monoclinic Co5Pd (space group C2/m) by DFT-r2SCAN → average QTAIM charge of Co 0.09 e, average QTAIM charge of Pd -0.47 e
orthorhombic Ca3Pd2Ag2 (space group Cmmm) by DFT-r2SCAN → average QTAIM charge of Ca 1.35 e, average QTAIM charge of Pd -1.02 e, average QTAIM charge of Ag -1.01 e
orthorhombic Rb4Zn7As7 (space group Cmcm) by r2SCAN+rVV10 → average QTAIM charge of Rb 0.76 e, average QTAIM charge of Zn 0.52 e, average QTAIM charge of As -0.95 e
Sr2TaIr4Ge3 (space group P-4m2) by DFT-r2SCAN → average QTAIM charge of Sr 1.39 e, average QTAIM charge of Ta 1.36 e, average QTAIM charge of Ir -1.18 e, average QTAIM charge of Ge 0.19 e
orthorhombic VPd5Cu4 (space group Pmma) by DFT-r2SCAN → average QTAIM charge of V 1.19 e, average QTAIM charge of Pd -0.41 e, average QTAIM charge of Cu 0.22 e
epsilon-Cu3Sb by DFT-r2SCAN → average QTAIM charge of Cu 0.03 e, average QTAIM charge of Sb -0.09 e
monoclinic Sc2Au2GeSi (space group Pm) by DFT-r2SCAN → average QTAIM charge of Sc 1.67 e, average QTAIM charge of Au -1.48 e, average QTAIM charge of Ge -0.30 e, average QTAIM charge of Si -0.07 e
C15 TaCo2 (space group Fd-3m) by DFT-r2SCAN → average QTAIM charge of Ta 0.91 e, average QTAIM charge of Co -0.45 e
Mg2Pt4Al3 (space group Cmce) by DFT-r2SCAN → average QTAIM charge of Mg 1.64 e, average QTAIM charge of Pt -2.36 e, average QTAIM charge of Al 2.05 e
monoclinic Ca2Zn2In (space group C2/m) by DFT-r2SCAN → average QTAIM charge of Ca 1.34 e, average QTAIM charge of Zn -0.96 e, average QTAIM charge of In -0.76 e
monoclinic TlYIn2Cl6 (space group P21/c) by r2SCAN+rVV10 → average QTAIM charge of Tl 0.76 e, average QTAIM charge of Y 2.17 e, average QTAIM charge of In 0.81 e, average QTAIM charge of Cl -0.76 e
orthorhombic Lu4Ni13C4 (space group Cmmm) by DFT-r2SCAN → average QTAIM charge of Lu 1.68 e, average QTAIM charge of Ni -0.22 e, average QTAIM charge of C -0.98 e
orthorhombic SrNi (space group Cmcm) by DFT-r2SCAN → average QTAIM charge of Sr 1.20 e, average QTAIM charge of Ni -1.20 e
monoclinic In2ThSnTe4 (space group P2/m) by r2SCAN+rVV10 → average QTAIM charge of In 0.53 e, average QTAIM charge of Th 1.97 e, average QTAIM charge of Sn 0.71 e, average QTAIM charge of Te -0.94 e
tetragonal CeFe2Ge2 (space group I4/mmm) by DFT-r2SCAN → average QTAIM charge of Ce 1.46 e, average QTAIM charge of Fe 0.19 e, average QTAIM charge of Ge -0.93 e
rhombohedral Cu2FeTi3S8 (space group R-3m) by DFT-r2SCAN → average QTAIM charge of Cu 0.62 e, average QTAIM charge of Fe 1.25 e, average QTAIM charge of Ti 1.83 e, average QTAIM charge of S -1.00 e
Sc2Hf3N4 (space group P-3m1) by DFT-r2SCAN → average QTAIM charge of Sc 1.78 e, average QTAIM charge of N -1.94 e
Cs2PaBr5Cl (space group I4mm) by r2SCAN+rVV10 → average QTAIM charge of Cs 0.87 e, average QTAIM charge of Pa 2.32 e, average QTAIM charge of Br -0.67 e, average QTAIM charge of Cl -0.70 e
tetragonal Pd9Ge2Bi (space group P4/mmm) by DFT-r2SCAN → average QTAIM charge of Pd -0.18 e, average QTAIM charge of Ge 0.48 e, average QTAIM charge of Bi 0.70 e
monoclinic SrPmAgTe3 (space group P21/m) by r2SCAN+rVV10 → average QTAIM charge of Ag 0.03 e, average QTAIM charge of Sr 1.50 e, average QTAIM charge of Pm 1.75 e, average QTAIM charge of Te -1.09 e
monoclinic Na3GeS3 (space group P21/c) by DFT-r2SCAN → average QTAIM charge of Na 0.86 e, average QTAIM charge of Ge 1.05 e, average QTAIM charge of S -1.22 e
cubic BaCuGa (space group P213) by DFT-r2SCAN → average QTAIM charge of Ba 1.16 e, average QTAIM charge of Cu -0.69 e, average QTAIM charge of Ga -0.48 e
orthorhombic Ho5Pd2In4 (space group Pbam) by DFT-r2SCAN → average QTAIM charge of Ho 1.42 e, average QTAIM charge of Pd -1.55 e, average QTAIM charge of In -1.01 e
rhombohedral Bi8S3 (space group R-3m) by r2SCAN+rVV10 → average QTAIM charge of Bi 0.35 e, average QTAIM charge of S -0.93 e
trigonal BaSr3Mg8 (space group P3m1) by DFT-r2SCAN → average QTAIM charge of Ba 0.90 e, average QTAIM charge of Sr 1.18 e, average QTAIM charge of Mg -0.55 e
Sr2MgGe2O7 melilite by DFT-r2SCAN → average QTAIM charge of Sr 1.67 e, average QTAIM charge of Mg 1.75 e, average QTAIM charge of Ge 2.40 e, average QTAIM charge of O -1.41 e
rhombohedral La2Pd6Ge (space group R-3m) by DFT-r2SCAN → average QTAIM charge of La 1.59 e, average QTAIM charge of Pd -0.55 e, average QTAIM charge of Ge 0.14 e
orthorhombic ScZnIn2 (space group Cmcm) by DFT-r2SCAN → average QTAIM charge of Sc 1.39 e, average QTAIM charge of Zn -0.38 e, average QTAIM charge of In -0.51 e
triclinic Cs4In2S5 (space group P-1) by r2SCAN+rVV10 → average QTAIM charge of Cs 0.80 e, average QTAIM charge of In 1.28 e, average QTAIM charge of S -1.15 e
trigonal Pb2I3Cl (space group P-3m1) by r2SCAN+rVV10 → average QTAIM charge of Pb 1.08 e, average QTAIM charge of I -0.49 e, average QTAIM charge of Cl -0.68 e
Ba4GaNb3O12 (space group Im-3m) by DFT-r2SCAN → average QTAIM charge of Ba 1.58 e, average QTAIM charge of Ga 1.99 e, average QTAIM charge of Nb 2.58 e, average QTAIM charge of O -1.34 e
Ca2Ni3AlAs4 (space group P-4m2) by DFT-r2SCAN → average QTAIM charge of Ca 1.41 e, average QTAIM charge of Ni -0.20 e, average QTAIM charge of Al 1.92 e, average QTAIM charge of As -1.03 e